Calculated properties

- IrPt₂NiAl₄ (Pmm2, no. 25), on the lattice of IrCo2NiAl4: DFT (PBEsol) electronic density of states near the Fermi level (within about 0.2 eV) 0.341 states/eV per atom
- TeMoO₆ (P4/mmm, no. 123), at 20 GPa: DFT (PBE) change in cell volume -8.123 %